Computed values

* GaMe3 adsorbed on Ru(0001), with a full layer of H in fcc hollows, non-dissociative adsorption, θ = 0.99 nm⁻²: vdW-DF2 (remark: not checked against measurements) adsorption energy (negative if bound) -0.46 eV
* Ru(dmbd)(CO)3 adsorbed on Al-terminated RuAl(100) precovered with 4.3 C2H5 per nm², 1.61 nm² cell, dmbd: 2,3-dimethylbutadiene: rev-vdW-DF2 (remark: this method missed its lab check on clean surfaces) adsorption energy E_ads (negative = bound) -0.56 eV
* SF6 adsorbed on fluorinated α-Al2O3(0001), with 15.3 bridging F per nm², coverage 0.73 per nm², intact: RPBE-D3//r2SCAN+rVV10 (remark: not checked against measurements) adsorption energy (negative if bound) -0.17 eV
* ClF3 adsorbed on β-Si3N4(0001) carrying 6.0 F atoms and 6.0 NH groups per square nanometre, non-dissociative adsorption, θ = 0.67 nm⁻²: RPBE-D3//r2SCAN+rVV10 (remark: not checked against measurements) adsorption energy (negative if bound) -0.27 eV